Simulation summary

H2O on CH3-precovered Ru(0001) (6.9 CH3/nm²), slab area 1.02 × 10⁻¹⁴ cm² per cell; rev-vdW-DF2 (remark: this method missed its lab check on clean surfaces); binding energy to the surface (negative if bound): -0.36 eV; weakening of adsorption relative to the clean surface (positive if weaker): 0.25 eV